Simulation summary

Ga dangling bond (backed by two As and one O) with Si in place of the Ga near the interface of Al2O3 on cation-terminated In0.5Ga0.5As(001), 0.4 Å into the In0.5Ga0.5As from interface 1, its upper cation-terminated (001) face against Al2O3 by HSE (remark: one site in one model; the defect moves or rebonds away from this site; a hybrid's energy for a metal is a doubtful reference; not checked against measurements) → passivation reaction energy (negative if exothermic) exchanging atoms with Si and α-Ga (Fermi level at mid-gap of In0.5Ga0.5As) 0.82 eV
Ga dangling bond (backed by three N) with Si in place of the Ga near the interface of SiO2 on the polar faces of Al0.25Ga0.75N, interface 1: metal-face Al0.25Ga0.75N(0001)/SiO2, 0.6 Å into Al0.25Ga0.75N by HISS (remark: one site in one model; its depth differs with its charge; a hybrid's energy for a metal is a doubtful reference; not checked against measurements) → passivation reaction energy (negative if exothermic) exchanging atoms with Si and α-Ga (Fermi level at mid-gap of Al0.25Ga0.75N) -0.33 eV